WMo2Te2Se4 in P3m1, Te vacancy, site 1a at 0 0 0.58, in the growth that favours it most
functional: r2SCAN+rVV10 with HSE06 band edges
remark: further charges may be stable
formation energy with Fermi level at valence band top (charge +1): 1.63 eV
formation energy with Fermi level at valence band top (charge 0): 1.48 eV